{"formula": "P21/c monoclinic phase of HfO2 with Mn dopants at 9.38% of cation sites and charge-neutralizing O vacancies at 4.69% of sites", "case": "stress-free, one quasi-random Hf29Mn3O61 cell", "xc": "HSE06 on r²SCAN+rVV10 geometries", "remark": "not checked against measurements; the polar phase is strongly distorted", "energy relative to the polar o-phase (Pca2_1) [meV per formula unit]": -51.0}
{"formula": "NiAl", "sg": "Pm-3m", "case": "N trapped at a vacancy of Al", "xc": "r²SCAN", "remark": "not checked against measurements; the lone vacancy reconstructs, with one Ni atom moved from its own site to a site of Al", "log₁₀(N_vac/N_host) for a trapped N fraction of 0.5 at T = 100 °C": -16.0, "log₁₀(N_vac/N_host) for a trapped N fraction of 0.5 at T = 400 °C": -8.9, "log₁₀(N_vac/N_host) for a trapped N fraction of 0.5 at T = 800 °C": -5.6}